DFT results

Formula, Space group, Theory, Result, expt.
LaMn2Ga2, I4/mmm, DFT (r2SCAN), density 6.33 g/cm³; cohesive energy 3.58 eV/atom; states at Fermi level 0.389 per eV per atom, -
Ca₂PdPt₂Be, #12, DFT (r2SCAN), magnetic moment 0.00 μB/atom, -
manganese(II) metasilicate, #9, hybrid DFT (HSE06), calculated band gap 3.95 eV, -
Sr2CrRuO6, P4/mmm, DFT (r2SCAN), volume 11.7 Å³/atom, -
cubic molybdenum monocarbide, -, DFT (PBE), formation energy 0.17 eV/atom, MoC (phase not stated): formation enthalpy = -28.5 kJ/mol (298.15 K)
BaI₈, #67, DFT (PBE), density 2.83 g/cm³; cohesive energy 1.98 eV/atom, -
SiB₆O₁₁, #5, DFT (r2SCAN), calculated band gap 7.11 eV, -
NaCuBe₂As₂, #129, HSEsol, formation energy -0.24 eV/atom, -
PtGeAs, #198, DFT (r2SCAN), density 10.33 g/cm³; energy above competing phases 87 meV/atom; cohesive energy 4.52 eV/atom; states at Fermi level 0.72 per eV per atom, -
CsBSe₃, #14, DFT (r2SCAN), shear modulus 8 GPa; Young's modulus 20 GPa, -
Ba₂YInS₅, #36, DFT (PBE), density 4.30 g/cm³; cohesive energy 4.59 eV/atom, -
CeZn₆Al₃, #191, DFT (r2SCAN), density 6.02 g/cm³; energy above competing phases 37 meV/atom; cohesive energy 2.58 eV/atom; states at Fermi level 0.37 per eV per atom, -
Hf(SO₄)(TeO₃), #143, r2SCAN+rVV10, magnetic moment 0.00 μB/atom, -
KTiCrH₇, #67, DFT (PBE), magnetic moment 0.00 μB/atom, -
YHf4TaGa4, Pm, DFT (r2SCAN), volume 19.6 Å³/atom, -
MnCr₂VSe₆, #148, DFT (r2SCAN), volume 21.0 Å³/atom, -
CsBe2GeAs3, Ama2, DFT (r2SCAN), density 4.90 g/cm³; cohesive energy 3.29 eV/atom, -
Rb2Pb2S3, I213, hybrid DFT (HSE06), calculated least direct gap 2.21 eV, -
Li₂NiSi, #216, DFT (PBE), formation energy -0.37 eV/atom, -
VFe, Pm-3m, DFT (PBE), density 7.42 g/cm³; cohesive energy 5.28 eV/atom; states at Fermi level 1.27 per eV per atom, -
CsRhSn₂S₆, #162, DFT (PBE), magnetic moment 0.00 μB/atom, -
YFe₄O₆, #166, r2SCAN+U, volume 14.6 Å³/atom, -
KNi₂Te₃, #164, DFT (PBE), formation energy -0.38 eV/atom, -
NaFeO₃, #62, DFT (PBE), density 4.31 g/cm³; energy above competing phases 177 meV/atom; cohesive energy 4.25 eV/atom; states at Fermi level 0.13 per eV per atom, -